compound  space group  case  functional  calculated electronic band gap [eV]
CaCoIn  No. 62  -  DFT-r2SCAN  0.00
Ba2SrScO6  No. 225  2 GPa  r2SCAN+rVV10  0.00
Pb2Cd3SeTe4  No. 107  6 GPa  vdW-DF2  0.00
Pd3Au2Ga2  No. 12  -  HSE12s  0.00
Ge2ZrTiO6  No. 6  keeping the Ge2HfZrO6 lattice  DFT-r2SCAN  2.52
Se2Br  No. 12  keeping the Se2Cl lattice  HSE06+D3(BJ)  1.15
Ag2SiS3  P21/c  +3% biaxial strain in the (001) plane  DFT-HSE06  2.52
Cd5HgS3TeSe2  No. 8  -  DFT-HSE06  1.09
anti-K2NiF4-type K4OBr2  -  -  HSE06@PBE  2.48
AgAlTiS4  No. 5  -  DFT-HSE06  2.09
C20H16Br2  No. 2  biaxially strained by +1.5% in the (001) plane, cell otherwise fixed  HISS  4.57
Tl2VSCl5  No. 107  -  DFT-PBEsol  0.52